Calculated properties

We ran harmonic transition-state theory on r2SCAN+rVV10//rev-vdW-DF2 on the dissociation of adsorbed (CH3)3CNH into adsorbed (CH3)3CN and H on Mo(110) (remark: the same calculation in rev-vdW-DF2 missed its lab check on barriers) and found that its log10 of the forward rate constant in s⁻¹ at 200 °C is 11.5, its log10 of the forward rate constant in s⁻¹ at 300 °C is 11.9, its log10 of the forward rate constant in s⁻¹ at 400 °C is 12.1 and its log10(k_rev/s⁻¹) at 300 °C, per site at unit coverages is -0.2.